DFT results

[DFT-PBEsol] BiSb3Te6(010) slab (space group P21/m), d_slab = 6.4 Å: mean nearest-neighbour distance = 2.863 Å, film thickness t from the outermost nuclear positions = 6.432 Å, minimum distance between any two atoms = 2.762 Å
[DFT-PBEsol] GdCuO2, (11-20)-oriented slab, approximately 7 Å thick, indexed in the ordered unit cell, with La on the outermost Gd sites: mean nearest-neighbour distance = 1.894 Å, distance between the outermost atomic planes = 5.349 Å, nearest-neighbor distance between a substituted site and the rest of the film = 2.243 Å